We ran DFT (r2SCAN) on Ga substituting for Mo in scheelite-type MoSrO4 (space group I41/a, no. 88) (1 in every 4 substituted) and found that its substitutional energy is 8.44 eV.

When Ru2PtGa3 (space group P4/mmm) is calculated with HSE12s, the electronic density of states near the Fermi level (within about 0.4 eV) is 0.248 states/eV per atom.

When Hf substituting for Zr (site 2 of 2) in Zr3Lu4O12 (space group P-1, no. 2) (1 in every 6 substituted) is calculated with N12 (remark: doubtful: it includes the strain energy of another functional's geometry), the substitutional energy is -0.32 eV.

When BiFePb2O6 (space group C2/m, no. 12) is calculated with DFT (r2SCAN) (remark: not the ground state), the mean atomic volume is 13.6 Å³ per atom.

When PtRh3Ir3 (space group R-3, no. 148) is calculated with DFT (r2SCAN), the unit-cell edge length a is 7.178 Å, the lattice parameter c is 13.31 Å, the density is 18.13 g/cc, the average distance from each atom to its closest neighbor is 2.691 Å and the minimum interatomic distance is 2.682 Å.

When SiSe2 (space group Ibam, no. 72) is calculated with HISS+SOC, the calculated widest band gap in the vicinity of the Fermi level is 3.301 eV and the calculated HOMO-LUMO energy gap ΔEHL is 3.301 eV. When SiSe2 (phase not stated) is measured, the band gap is 2.4 eV.

When Mg4YAg (space group Pmma) is calculated with OFR2, the electronic density of states near the Fermi level (within about 0.4 eV) is 0.500 states/eV per atom.

We ran hybrid DFT (HSE06) on the Au2RhSc3 (101) surface (space group P4/mmm, no. 123) (9.4 Å thick film) and found that its calculated bandgap is 0.00 eV.